compound	space group	system	method	result
Sr3V2O8 (strontium orthovanadate)	C2	(100) surface, film 4.4 angstroms in thickness	r2SCAN meta-GGA	electron affinity 1.5 eV
Cd1 O6 Sr2 Te1	C2/m	-	r2SCAN+D4	energy of formation -2.2 eV/atom